First-principles data

the gas-phase reaction Ta(OH)2 → Ta(OH) + OH was studied in PBE0-D3(BJ) (remark: not checked against measurements; a ground state's spin is unsure; spin-orbit coupling is treated only roughly), where its bond dissociation enthalpy at 298 K equals 552.5 kJ/mol and its reaction entropy at 298 K and 1 bar equals 143 J/(mol K).
the gas-phase reaction Sn(dmp)2 → Sn(dmp) + dmp (dmp: 3-dimethylaminopropyl) was studied in ωB97M(2)//PBE0-D3(BJ) (remark: not checked against measurements), where its bond dissociation enthalpy at 298 K equals 272.3 kJ/mol.
the gas-phase reaction TiMe(NMe2)3 → Ti(NMe2)3 + Me was studied in ωB97M(2)//PBE0-D3(BJ), where its bond dissociation enthalpy at 298 K equals 280.9 kJ/mol.
the gas-phase reaction FeCl3 → FeCl2 + Cl was studied in PBE0-D3(BJ), where its bond dissociation enthalpy at 298 K equals 232.8 kJ/mol and its reaction entropy at 298 K and 1 bar equals 113 J/(mol K).
the gas-phase reaction AuMe3(C2Me2) → AuMe3 + butyne (C2Me2: 2-butyne, butyne: 2-butyne) was studied in ωB97M-V//PBE0-D3(BJ) (remark: this method missed its lab check), where its bond dissociation enthalpy at 298 K equals 87.9 kJ/mol, its Gibbs energy of reaction at 298 K and 1 bar equals 37 kJ/mol, its Gibbs energy of reaction at 500 K and 1 bar equals 3 kJ/mol and its Gibbs energy of reaction at 700 K and 1 bar equals -29 kJ/mol.
Within ωB97M-V//PBE0-D3(BJ), the gas-phase reaction ReF6 → ReF5 + F (remark: spin-orbit coupling is treated only roughly) is found to have a bond dissociation enthalpy at 298 K of 367.3 kJ/mol, a Gibbs energy of reaction at 298 K and 1 bar of 323 kJ/mol, a Gibbs energy of reaction at 500 K and 1 bar of 292 kJ/mol and a Gibbs energy of reaction at 700 K and 1 bar of 263 kJ/mol.
Within ωB97M-V//PBE0-D3(BJ), the gas-phase reaction W(NtBu)2(OMe)2 → W(NtBu)2(OMe) + OMe (remark: not checked against measurements) is found to have a bond dissociation enthalpy at 298 K of 408.8 kJ/mol, a Gibbs energy of reaction at 298 K and 1 bar of 353 kJ/mol, a Gibbs energy of reaction at 500 K and 1 bar of 312 kJ/mol and a Gibbs energy of reaction at 700 K and 1 bar of 272 kJ/mol.
the gas-phase reaction Si(OEt)4 → Si(OEt)3 + OEt was studied in ωB97M-V//PBE0-D3(BJ) (remark: not checked against measurements), where its bond dissociation enthalpy at 298 K equals 524.2 kJ/mol, its Gibbs energy of reaction at 298 K and 1 bar equals 456 kJ/mol, its Gibbs energy of reaction at 500 K and 1 bar equals 408 kJ/mol and its Gibbs energy of reaction at 700 K and 1 bar equals 360 kJ/mol.